* amorphous Al$_2$O$_3$ with 7.2 OH/nm², reaction O-H* + MoO2Cl2 → O-MoO2Cl* + HCl at a full inhibitor layer of chlorotrimethylsilane (bound by SiMe3Cl + H* → SiC3H9* + HCl; 2.7 per nm²), less one molecule per cell,, 1.11 nm² supercell: ωB97M-V//r²SCAN+rVV10 (remark: not checked against measurements; one patch of a glass that a learned potential made; the slab has a lower form) E$_{TS}$ − E(separated reactants) 0.01 eV, activation energy E$_a$ referenced to the adsorbed state 1.19 eV, reaction energy before product desorption, relative to the separated reactants -0.71 eV, overall reaction energy, separated reactants to separated products -0.34 eV
* clean Cu(111) surface, reaction HfCp(NMe2)3 → Hf(C5H5)(NMe2)2* + NMe2* (HfCp(NMe2)3 = (cyclopentadienyl)tris(dimethylamido)hafnium) at a full inhibitor layer of 1-hexyne (bound by BuCCH → C6H9* + ½ H2; 6.1 per nm²), less one molecule per cell,, 1.48 nm² supercell: r²SCAN+rVV10 (remark: not checked against measurements; a surface atom is drawn up, over an unknown barrier; from a constrained structure, not a true saddle) E$_{TS}$ − E(separated reactants) 3.66 eV, activation energy E$_a$ referenced to the adsorbed state 4.32 eV, increase in TS energy caused by the inhibitor, relative to the uninhibited surface, each at its best site 4.43 eV
* amorphous SiO$_2$ with 4.1 OH/nm², reaction O-H* + Ru(EtCp)2 → O-Ru(EtCp)* + EtCpH (Ru(EtCp)2 = bis(ethylcyclopentadienyl)ruthenium) at a full inhibitor layer of methanesulfonic acid (bound by MeSO3H + OH* → CH3SO3* + H2O; 3.4 per nm²), less one molecule per cell,, 1.45 nm² supercell: rev-vdW-DF2//r²SCAN+rVV10 (remark: not checked against measurements; from a constrained structure, not a true saddle; one patch of a glass that a learned potential made; the slab has a lower form) E$_{TS}$ − E(separated reactants) 2.10 eV, activation energy E$_a$ referenced to the adsorbed state 2.89 eV
* clean Ru(0001) surface, reaction Ru(tmm)(CO)3 → Ru(tmm)(CO)2* + CO* (Ru(tmm)(CO)3 = tricarbonyl(trimethylenemethane)ruthenium) at a full inhibitor layer of methanethiol (bound by MeSH → CH3S* + ½ H2; 6.3 per nm²), 1.57 nm² supercell: r²SCAN+rVV10 (remark: not checked against measurements; from a constrained structure, not a true saddle; the inhibitors move aside, over an unknown barrier; the top may be a constrained point on the way into the layer) E$_{TS}$ − E(separated reactants) 1.26 eV, increase in TS energy caused by the inhibitor, relative to the uninhibited surface, each at its best site 5.20 eV
* clean W(110) surface, reaction [C6H5N]H* + Hf(OiPr)4 → [C6H5N]Hf(OiPr)3* + iPrOH (Hf(OiPr)4 = tetraisopropoxohafnium) at a full inhibitor layer of aniline (bound by aniline → C6H6N* + ½ H2; 2.0 per nm²), 1.48 nm² supercell: r²SCAN+rVV10 (remark: not checked against measurements) E$_{TS}$ − E(separated reactants) -1.42 eV, activation energy E$_a$ referenced to the adsorbed state 0.66 eV, reaction energy before product desorption, relative to the separated reactants -1.57 eV, overall reaction energy, separated reactants to separated products -1.39 eV
* amorphous HfO$_2$ with 6.7 OH/nm², reaction [C2H3O2]* + HfCp2Cl2 → Cl* + [C2H3O2]Hf(C5H5)2Cl* (HfCp2Cl2 = dichlorobis(cyclopentadienyl)hafnium) at a full inhibitor layer of acetic acid (bound by AcOH + OH* → C2H3O2* + H2O; 6.7 per nm²), 1.19 nm² supercell: r²SCAN+rVV10 (remark: not checked against measurements; a higher saddle may lie on the way; an unconfirmed saddle; one patch of a glass that a learned potential made) E$_{TS}$ − E(separated reactants) 0.45 eV, activation energy E$_a$ referenced to the adsorbed state 1.38 eV
* amorphous TiO2, reaction Ti-O + H2O → Ti-OH + H-O of one molecule with one Ti-O bond, at one 1.92 Å bond picked as typical, with the attacked Ti bonded to 6 O, and the leaving O to 3 Ti at angles of 97° and 155° to the bond: r²SCAN+rVV10 (remark: barely checked against measurements; a learned potential made the glass; other bonds change too; probably about 0.2 eV too low, to judge by coupled cluster on molecules; the search is unsure in glasses with a metal; the attacked bond doesn't fully break; a higher saddle may lie on the way) reaction barrier measured from the free molecule and the empty glass 0.93 eV, barrier height from the molecule's lowest-energy configuration adjacent to the bond 0.61 eV
* amorphous Si$_3$N$_4$ with surface densities of 4.3 NH$_2$ and 4.3 NH per nm², reaction N-H* + Ru(PhEt)(Et-chd) → N-Ru(Et-chd)(PhEt·H)* (Ru(PhEt)(Et-chd) = (1-ethyl-1,4-cyclohexadiene)(ethylbenzene)ruthenium) at a full inhibitor layer of acetic acid (bound by AcOH + NH2* → C2H3O2* + NH3; 4.3 per nm²), less one molecule per cell,, 1.16 nm² supercell: r²SCAN+rVV10 (remark: not checked against measurements; a spectator ligand has slipped on or left its metal; an unconfirmed saddle; its edge-sharing tetrahedra may be unusually reactive; one patch of a glass that a learned potential made; the slab has a lower form) E$_{TS}$ − E(separated reactants) 1.74 eV, increase in TS energy caused by the inhibitor, relative to the uninhibited surface, each at its best site 0.78 eV
* hydroxylated monoclinic ZrO$_2$ (-111) surface with a bridging OH density of 4.5 nm⁻², reaction O-H* + Hf(MeCp)2Me(OMe) → O-Hf(MeCp)2(OMe)* + CH4 (Hf(MeCp)2Me(OMe) = methoxo(methyl)bis(methylcyclopentadienyl)hafnium), 1.33 nm² supercell: optB88-vdW//r²SCAN+rVV10 (remark: r2SCAN+rVV10 missed its lab check on barriers; other bonds change too) E$_{TS}$ − E(separated reactants) -0.97 eV
* amorphous MoO$_3$ with an OH density of 4.1 nm⁻², as a model of native Mo oxide, reaction HfCp(NMe2)3 → Hf(C5H5)(NMe2)2* + NMe2* (HfCp(NMe2)3 = (cyclopentadienyl)tris(dimethylamido)hafnium), 1.46 nm² supercell: optB88-vdW//r²SCAN+rVV10 (remark: r2SCAN+rVV10 missed its lab check on barriers; a lower path may exist; one patch of a glass that a learned potential made; the path was followed in a higher electronic state) E$_{TS}$ − E(separated reactants) -0.90 eV
* clean Co(0001) surface, reaction Ru(tmm)(CO)3 → Ru(tmm)(CO)2* + CO* (Ru(tmm)(CO)3 = tricarbonyl(trimethylenemethane)ruthenium) at a full inhibitor layer of butanethiol (bound by BuSH → C4H9S* + ½ H2; 6.1 per nm²), 1.47 nm² supercell: rev-vdW-DF2//r²SCAN+rVV10 (remark: not checked against measurements; other bonds change too; the inhibitors move aside, over an unknown barrier; the top may be a constrained point on the way into the layer) E$_{TS}$ − E(separated reactants) 6.74 eV, increase in TS energy caused by the inhibitor, relative to the uninhibited surface, each at its best site 9.15 eV
* amorphous hydrogenated silicon carbonitride (a-SiCN:H) containing 21 at.% hydrogen (Si$_{46}$N$_{32}$C$_{26}$H$_{28}$ model), reaction Si-C + H2O → Si-OH + H-C of one molecule with one Si-C bond, scission of a representative 1.9 Å bond, with 2 N and 2 C around the attacked silicon and 2 H and 2 Si around the leaving carbon, whose other bonds lie 107°, 110° and 112° from it: r²SCAN+rVV10 (remark: barely checked against measurements; the glass is a bond-switching model; this glass's gap and easiest reactions may be those of defects; probably about 0.2 eV too low, to judge by coupled cluster on molecules) reaction barrier measured from the free molecule and the empty glass 2.33 eV
* clean Mo(110) surface, reaction [C5H4N]* + Mo(NtBu)2(NMe2)2 → NMe2* + [C5H4N]Mo(NtBu)2(NMe2)* (Mo(NtBu)2(NMe2)2 = bis(tert-butylimido)bis(dimethylamido)molybdenum) at a full inhibitor layer of pyridine (bound by pyridine → C5H4N* + ½ H2; 4.6 per nm²), less one molecule per cell,, 1.54 nm² supercell: rev-vdW-DF2//r²SCAN+rVV10 (remark: not checked against measurements; from a constrained structure, not a true saddle) E$_{TS}$ − E(separated reactants) 1.30 eV
* clean (100)-oriented TiN surface, reaction Ru(EtCp)2 → C14H17Ru* + H* (by C-H scission, on the surface's metal atoms; Ru(EtCp)2 = bis(ethylcyclopentadienyl)ruthenium) at a full inhibitor layer of bis(dimethylamino)dimethylsilane (bound by SiMe2(NMe2)2 → SiC4H12N* + C2H6N*; 1.1 per nm²), 1.78 nm² supercell: optB88-vdW//r²SCAN+rVV10 (remark: not checked against measurements; from a constrained structure, not a true saddle) E$_{TS}$ − E(separated reactants) 0.81 eV, activation energy E$_a$ referenced to the adsorbed state 1.72 eV, increase in TS energy caused by the inhibitor, relative to the uninhibited surface, each at its best site 0.59 eV
* amorphous Si2N2O, reaction Si-O + HBr → Si-Br + H-O of one molecule with one Si-O bond, at one 1.63 Å bond picked for a low transition state and for a low product, with the attacked Si bonded to 3 O and 1 N, and the leaving O to 2 Si at an angle of 120° to the bond: r²SCAN on r²SCAN+rVV10 geometries (remark: barely checked against measurements; a learned potential made the glass; probably about 0.2 eV too low, to judge by coupled cluster on molecules; the attacked bond doesn't fully break) reaction barrier measured from the free molecule and the empty glass 0.91 eV, barrier height from the molecule's lowest-energy configuration adjacent to the bond 0.23 eV
* 4H-SiC(0001) with 1 ML of H (one atop each surface Si), reaction Si-H* + MoOCl4 → Si-(MoOCl4·H)*, 0.98 nm² supercell: rev-vdW-DF2//r²SCAN+rVV10 (remark: r2SCAN+rVV10 missed its lab check on barriers; on the hexagonally stacked one of this polytype's two terraces) E$_{TS}$ − E(separated reactants) 1.16 eV